[PBEsol on HSE06 geometries] 4H-SiC (space group P63mc), F on C's site next to Sc on Si's site, 4H polytype, charge -1, spin 1/2, on the hexagonal site of Si and the quasi-cubic site of C, about Cs symmetry, nucleus: Sc with 1 F at 2.02 Å and 3 C at 2.13 to 2.17 Å, part of the defect and with the most spin: net spin on the atom (in its Voronoi cell) = 0.189 electrons
[PBE0-D3(BJ)/SMD//B3LYP-D4] breaking of the Ge-Se bond in a cluster model of GeSe, GeH2(OH)-SeGeH3, on reaction with OH⁻ in the aqueous phase, 3 additional explicit water molecules, 1 M etchant, direct pathway without adduct formation (remark: this method missed its lab check; the change with temperature is unreliable): log10 of the Eyring rate per bond in s⁻¹ (80 °C, 1 mol/L of etchant) = 5.5